| crystal | space group | case | experiment | theory | remark | result |
|---|---|---|---|---|---|---|
| monoclinic silver tantalate | C2/m | - | - | PBEsol | - | onset of strong absorption (10 per μm) 2.954 eV; reflectance at 589 nm 19.41 %; refractive index at 589 nm 2.575; extinction coefficient at 589 nm 0.026; refractive index at 193 nm 1.986 |
| Ag3P11 | Cm | - | - | r2SCANh | - | onset of strong absorption (10 per μm) 2.409 eV; reflectance at 589 nm 34.08 %; refractive index at 589 nm 3.801; extinction coefficient at 589 nm 0.122; refractive index at 193 nm 1.940; extinction coefficient at 193 nm 2.306 |
| GeAsS3 | C2/m | on the lattice of SiAsS3 | GeAsS3 (amorphous): refractive index = 2.35 (at 632.8 nm, before light exposure, film under 100 nm thick, spectrophotometry) | r2SCAN+rVV10 | - | onset of strong absorption (10 per μm) 2.235 eV; reflectance at 589 nm 36.74 %; refractive index at 589 nm 4.069; refractive index at 193 nm 1.512; extinction coefficient at 193 nm 1.794 |
| In2SnF4 | I4/mmm | on the lattice of In2PbF4 | - | r2SCAN+rVV10 | - | onset of strong absorption (10 per μm) 2.252 eV; reflectance at 589 nm 30.11 %; refractive index at 589 nm 3.428; extinction coefficient at 589 nm 0.113; refractive index at 193 nm 1.403; extinction coefficient at 193 nm 0.915 |
| Li2AgF3 | P-3m1 | at 1.5 GPa | - | HSE06 | - | onset of strong absorption (10 per μm) 5.651 eV; reflectance at 589 nm 4.900 %; refractive index at 589 nm 1.569; extinction coefficient at 589 nm 0.000; refractive index at 193 nm 1.769; extinction coefficient at 193 nm 0.420 |
| orthorhombic Rb₂Ag₂TiSe₄ | C222 | - | - | PBE0 | - | onset of strong absorption (10 per μm) 3.692 eV; reflectance at 589 nm 15.48 %; refractive index at 589 nm 2.298; extinction coefficient at 589 nm 0.000; refractive index at 193 nm 1.701; extinction coefficient at 193 nm 0.886 |
| Ba2BiTaO6 | R-3 | at 6 GPa | - | DD-RSH-CAM | - | onset of strong absorption (10 per μm) 4.638 eV; reflectance at 589 nm 13.95 %; refractive index at 589 nm 2.192; extinction coefficient at 589 nm 0.000; refractive index at 193 nm 3.048; extinction coefficient at 193 nm 0.818 |
| trigonal HfSn₂PtS₈ | P3m1 | +1.2% isotropic strain within the (0001) plane | - | rev-vdW-DF2 | - | onset of strong absorption (10 per μm) 1.712 eV; reflectance at 589 nm 37.97 %; refractive index at 589 nm 3.844; extinction coefficient at 589 nm 1.151; refractive index at 193 nm 2.439; extinction coefficient at 193 nm 2.195 |
| tetragonal Ta₂VO₆ | P4₂/mnm | +1% isotropic strain within the (001) plane | - | EV93 | not the ground state | onset of strong absorption (10 per μm) 1.027 eV; reflectance at 589 nm 13.90 %; refractive index at 589 nm 1.940; extinction coefficient at 589 nm 0.608; refractive index at 193 nm 2.039; extinction coefficient at 193 nm 1.372 |
| monoclinic SnGaF₅ | C2/c | - | - | HSE06 | - | onset of strong absorption (10 per μm) 5.307 eV; reflectance at 589 nm 6.550 %; refractive index at 589 nm 1.688; extinction coefficient at 589 nm 0.000; refractive index at 193 nm 1.396; extinction coefficient at 193 nm 0.536 |
| monoclinic Ba₂Sc₂O₅ | C2/m | - | - | HSE06 | - | onset of strong absorption (10 per μm) 5.894 eV; reflectance at 589 nm 10.26 %; refractive index at 589 nm 1.942; extinction coefficient at 589 nm 0.000; refractive index at 193 nm 2.591; extinction coefficient at 193 nm 0.378 |
| SrAsH | R3m | +1.5% biaxial strain in the (0001) plane, other dimensions held | - | B1WC | - | onset of strong absorption (10 per μm) 2.724 eV; reflectance at 589 nm 21.49 %; refractive index at 589 nm 2.728; extinction coefficient at 589 nm 0.000; refractive index at 193 nm 2.297; extinction coefficient at 193 nm 1.583 |
| orthorhombic lithium aluminum diselenide | Fdd2 | - | - | TASK | - | onset of strong absorption (10 per μm) 5.641 eV; reflectance at 589 nm 11.65 %; refractive index at 589 nm 2.037; extinction coefficient at 589 nm 0.000; refractive index at 193 nm 2.869; extinction coefficient at 193 nm 0.905 |
| monoclinic ScAg₂SbS₄ | P2/m | - | - | r2SCAN | - | onset of strong absorption (10 per μm) 1.623 eV; reflectance at 589 nm 43.16 %; refractive index at 589 nm 3.931; extinction coefficient at 589 nm 1.830; refractive index at 193 nm 1.492; extinction coefficient at 193 nm 1.685 |
| KAlSiO4 | I-4 | -0.5% biaxial strain in the (001) plane | unstrained KAlSiO4 (kalsilite, P63): refractive index = 1.542 (at 589 nm) | r2SCAN | - | onset of strong absorption (10 per μm) 7.360 eV; reflectance at 589 nm 4.280 %; refractive index at 589 nm 1.522; extinction coefficient at 589 nm 0.000; refractive index at 193 nm 1.708; extinction coefficient at 193 nm 0.004 |
| orthorhombic SrBi₂S₄ | Cmcm | - | - | PBE0 | - | onset of strong absorption (10 per μm) 3.026 eV; reflectance at 589 nm 29.37 %; refractive index at 589 nm 3.366; extinction coefficient at 589 nm 0.009; refractive index at 193 nm 1.223; extinction coefficient at 193 nm 2.038 |